1. methylated a-SiO2 slab modeling SiOCH, bearing 2.8 Si-CH3 groups and 1.4 OH groups per nm², reaction O-H* + Ru(PhEt)(Et-chd) → O-Ru(PhEt)(Et-chd·H)* (Ru(PhEt)(Et-chd) = (1-ethyl-1,4-cyclohexadiene)(ethylbenzene)ruthenium) at a full inhibitor layer of (dimethylamino)trimethylsilane (bound by SiMe3(NMe2) + H* → SiC3H9* + C2H7N; 0.7 per nm²), lateral cell area: 1.45 nm²: r2SCAN+rVV10 (remark: a spectator ligand has slipped on or left its metal; one patch of a glass that a learned potential made; the slab may have a lower form) dTS(H–C), reacting atoms 1.40 Å, dTS(Ru–O), reacting atoms 2.31 Å, dTS(O–H), reacting atoms 1.40 Å, dTS(Ru–C), reacting atoms 2.17 Å